{"compound": "AlSiS", "space_group": "R3̄m", "method": "HSE06 hybrid DFT", "calculated least direct gap [eV]": 2.16}
{"compound": "Cs₂SiH₆", "space_group": "Fm3̄m", "method": "a calculation of effective masses (r²SCAN on HSE06's structure, without spin-orbit coupling)", "distance from the electrons' edge to the other spin's [eV]": 0.00, "electrons' distance to the next band at their edge [eV]": 3.70, "holes' least distance to the next band, among the states near their edge [eV]": 0.34, "hole mass in the lightest direction [mₑ]": 2.86, "hole mass in the heaviest direction [mₑ]": 2.86, "distance from the holes' edge to the other spin's [eV]": 0.00}